{"compound": "AlCaGe", "space_group": "P-6m2, no. 187", "method": "DFT (r2SCAN)", "average interband contribution to Im(ε) in the 800–2500 nm range": 15}
{"compound": "indium monotelluride", "space_group": "P-6m2, no. 187", "method": "r²SCAN+rVV10", "first-neighbor distance r(In–In) [Å]": 2.78, "shortest In–Te bond length [Å]": 2.85}
{"compound": "Ca3Pd9B2Bi", "space_group": "P-3m1", "method": "DFT (r2SCAN)", "average interband contribution to Im(ε) in the 800–2500 nm range": 44}
{"compound": "Ga3CuIr4", "space_group": "I4/mmm, no. 139", "method": "DFT (r2SCAN)", "single-crystal elastic constant C11 [GPa]": 399, "single-crystal elastic constant C12 [GPa]": 160, "single-crystal elastic constant C13 [GPa]": 195, "single-crystal elastic constant C33 [GPa]": 362, "single-crystal elastic constant C44 [GPa]": 116, "single-crystal elastic constant C66 [GPa]": 81.6}
{"compound": "Zn5Rh", "space_group": "Cmmm, no. 65", "method": "DFT (r2SCAN)", "electric field gradient (EFG) V_zz at rhodium nuclei [×10²¹ V/m²]": 1.46, "EFG asymmetry parameter η at the Rh site": 0.46}
{"compound": "GaInAg", "space_group": "Pmmm, no. 47", "method": "DFT (r2SCAN)", "Re(ε) at 633 nm": -17, "optical dielectric constant (imaginary part, 633 nm)": 29}
{"compound": "ZnP", "space_group": "P-1", "method": "DFT (r2SCAN)", "formation energy [eV/atom]": -0.22}
{"compound": "LaAgAu2", "space_group": "Fm-3m", "method": "DFT (r2SCAN)", "mean Bader effective charge Q_B of La [e]": 1.67, "mean Bader effective charge Q_B of Ag [e]": -0.07, "mean Bader effective charge Q_B of Au [e]": -0.80}